With r2SCAN meta-GGA, we obtain for orthorhombic HgZn2S3 (Fdd2, #43) a Hg 5d orbital occupancy per atom of 10, an occupied Hg 5d band centre relative to the VBM of -6.30 eV, a Zn 3d orbital occupancy per atom of 10, an occupied Zn 3d band centre relative to the VBM of -6.25 eV, a S 3p orbital occupancy per atom of 5.2 and an occupied S 3p band centre relative to the VBM of -2.66 eV.
With r2SCAN meta-GGA, we obtain for tetragonal TaNi2Ru (P4/mmm, #123) a Ta 5d orbital occupancy per atom of 3.9, an occupied Ta 5d band center relative to the Fermi level of -3.39 eV, a Ni 3d orbital occupancy per atom of 8.8, an occupied Ni 3d band center relative to the Fermi level of -2.20 eV, a Ru 4d orbital occupancy per atom of 7.4 and an occupied Ru 4d band center relative to the Fermi level of -2.85 eV.
Calculations on orthorhombic Ba12Zn5In (Immm, #71) with r2SCAN meta-GGA yield a Ba 5p orbital occupancy per atom of 6.0, an occupied Ba 5p band center relative to the Fermi level of -14.48 eV, a Zn 3d orbital occupancy per atom of 10, an occupied Zn 3d band center relative to the Fermi level of -7.23 eV, an In 5s orbital occupancy per atom of 1.8 and an occupied In 5s band center relative to the Fermi level of -4.83 eV.
Calculations on monoclinic Y2Mg3Ag2 (C2/m, #12) with r2SCAN meta-GGA yield an Y 4d orbital occupancy per atom of 2.4, an occupied Y 4d band center relative to the Fermi level of -1.53 eV, an Ag 4d orbital occupancy per atom of 9.8 and an occupied Ag 4d band center relative to the Fermi level of -5.43 eV.
With r2SCAN meta-GGA, we obtain for rhombohedral BaSnO3 (R-3m, #166) an O 2p orbital occupancy per atom of 5.2 and an occupied O 2p band centre relative to the VBM of -1.74 eV.
With r2SCAN meta-GGA, we obtain for trigonal Rb2PdPoO6 (P-3m1, #164) an O 2p orbital occupancy per atom of 4.9 and an occupied O 2p band centre relative to the VBM of -1.86 eV.
With r2SCAN meta-GGA, we obtain for Gd5Lu3O12 (I212121) a Gd 5d orbital occupancy per atom of 1.2, an occupied Gd 5d band centre relative to the VBM of -2.29 eV, a Gd 4f orbital occupancy per atom of 7.1, an occupied Gd 4f band centre relative to the VBM of -1.97 eV, a Lu 5d orbital occupancy per atom of 1.2 and an occupied Lu 5d band centre relative to the VBM of -2.30 eV.
With r2SCAN meta-GGA, we obtain for tetragonal Mg5PdIn2Ga2 (P4/mbm, #127) a Ga 4s orbital occupancy per atom of 1.5, an occupied Ga 4s band center relative to the Fermi level of -6.23 eV, a Ga 4p orbital occupancy per atom of 3.0 and an occupied Ga 4p band center relative to the Fermi level of -2.71 eV.
Calculations on orthorhombic La2PtCuSi4 (Amm2, #38) with r2SCAN meta-GGA yield a Cu 3d orbital occupancy per atom of 9.6, an occupied Cu 3d band center relative to the Fermi level of -3.90 eV, a Si 3p orbital occupancy per atom of 2.8 and an occupied Si 3p band center relative to the Fermi level of -3.46 eV.
Calculations on trigonal Ca3Pd9AuB2 (P-3m1, #164) with r2SCAN meta-GGA yield a Pd 4d orbital occupancy per atom of 9.4, an occupied Pd 4d band center relative to the Fermi level of -2.96 eV, an Au 5d orbital occupancy per atom of 9.7, an occupied Au 5d band center relative to the Fermi level of -4.37 eV, a B 2p orbital occupancy per atom of 2.4 and an occupied B 2p band center relative to the Fermi level of -4.64 eV.
With r2SCAN meta-GGA, we obtain for orthorhombic ZnAlF5 (Immm, #71) a Zn 3d orbital occupancy per atom of 10, an occupied Zn 3d band centre relative to the VBM of -2.55 eV, an Al 3p orbital occupancy per atom of 0.5, an occupied Al 3p band centre relative to the VBM of -3.80 eV, a F 2p orbital occupancy per atom of 5.7 and an occupied F 2p band centre relative to the VBM of -2.29 eV.
Calculations on orthorhombic La6Ag2Al (Immm, #71) with r2SCAN meta-GGA yield a La 5d orbital occupancy per atom of 2.2, an occupied La 5d band center relative to the Fermi level of -1.20 eV, a La 4f orbital occupancy per atom of 0.1, an occupied La 4f band center relative to the Fermi level of -0.94 eV, an Ag 4d orbital occupancy per atom of 9.7 and an occupied Ag 4d band center relative to the Fermi level of -5.27 eV.